DFT results

DFT-r2SCAN run on vanadium manganese cobalt germanide VMnCo₄Ge₂ (R3̄m, no. 166) finished: net spin moment = 1.00 μB per atom
DFT-r2SCAN run on Be2PN3 (Cmc21) finished: net spin moment = 0.00 μB per atom
DFT-r2SCAN run on orthorhombic Gd₂TiO₅ (remark: the magnetic order is undecided) finished: net spin moment = 0.00 μB per atom
DFT-r2SCAN run on Hf4TiSn3O16 (P2) finished: net spin moment = 0.00 μB per atom
DFT-r2SCAN run on TiNbB4 (Cmcm) finished: net spin moment = 0.00 μB per atom
DFT-r2SCAN run on LuGeAsTe₄ (Pnma, no. 62) finished: net spin moment = 0.00 μB per atom
DFT-PBEsol run on scandium oxide Sc₂O (C2/c, no. 15) finished: net spin moment = 0.00 μB per atom
DFT-r2SCAN run on AlCrP₂O₂N₄ (Cm, no. 8) finished: net spin moment = 0.00 μB per atom
DFT-r2SCAN run on PaGe (C2/m) (remark: the magnetic order is undecided) finished: net spin moment = 0.00 μB per atom
r2SCAN+rVV10 run on AgGaSi₂P₄ (I4̄2m, no. 121) finished: net spin moment = 0.00 μB per atom
DFT-r2SCAN run on Cs-Zn-Sn-Bi compound Cs₂Zn₃Sn₂Bi₆ (I4̄3m, no. 217) finished: net spin moment = 0.00 μB per atom
DFT-r2SCAN run on Ca2V2O7 (C2/m) finished: net spin moment = 0.00 μB per atom
DFT-r2SCAN run on Zr-Hg-Zn compound Zr₂HgZn₂ (P4/mbm, no. 127) finished: net spin moment = 0.00 μB per atom
DFT-r2SCAN run on Sc2TiO5 (Cm) finished: net spin moment = 0.00 μB per atom
DFT-r2SCAN run on zircon ScVO₄ finished: net spin moment = 0.00 μB per atom
DFT-HSE06 run on TiSi₃₉C₄₀ (Pmm2, no. 25) finished: net spin moment = 0.00 μB per atom
DFT-HSE06 run on potassium calcium vanadium oxide KCaVO₄ (P1̄, no. 2) finished: net spin moment = 0.00 μB per atom
DFT-HSE06 run on 2H-LiNbSe2 (P63/mmc) finished: net spin moment = 0.00 μB per atom
HSEsol run on BSb (F4̄3m, no. 216) finished: net spin moment = 0.00 μB per atom
DFT-r2SCAN run on PaMgCAs (P4/nmm) finished: net spin moment = 0.00 μB per atom
r2SCAN+U run on rutile CrO₂ finished: net spin moment = 0.67 μB per atom [observed: saturation moment per atom = 0.677 μB]
DFT-HSE06 run on Li₂MgCrRe₂B₆P₁₂ (Cm, no. 8) finished: net spin moment = 0.00 μB per atom
HSE06+D3 run on strontium copper oxide SrCu₂O₄ (Fmmm, no. 69) finished: net spin moment = 0.00 μB per atom
DFT-r2SCAN run on yttrium titanium oxide Y₂Ti₃O₉ (P2₁2₁2₁, no. 19) finished: net spin moment = 0.00 μB per atom
r2SCAN+rVV10 run on Sc3Hf2Ti2Ge2N10 (P-3m1) finished: net spin moment = 0.00 μB per atom
DFT-r2SCAN run on Ti-Ru compound Ti₄Ru₃ (I4/mmm, no. 139) finished: net spin moment = 0.00 μB per atom
r2SCAN+rVV10 run on Ag₂ZnSnTeS₃ (Cm, no. 8) finished: net spin moment = 0.00 μB per atom
DFT-r2SCAN run on Mg4HgSiB4 (P-6m2) finished: net spin moment = 0.00 μB per atom
DFT-r2SCAN run on Dy-Th-Ni compound DyThNi₄ (Pmmm, no. 47) (remark: 4f moments left out; the magnetic order is undecided) finished: net spin moment = 0.00 μB per atom
DFT-r2SCAN run on NiP (Pbca) finished: net spin moment = 0.00 μB per atom
DFT-r2SCAN run on Mg-Ni-Ga compound Mg₂Ni₉Ga₈ (I4/m, no. 87) finished: net spin moment = 0.00 μB per atom
DFT-r2SCAN run on scandium titanium telluride ScTiTe₂ (P3̄m1, no. 164) finished: net spin moment = 0.00 μB per atom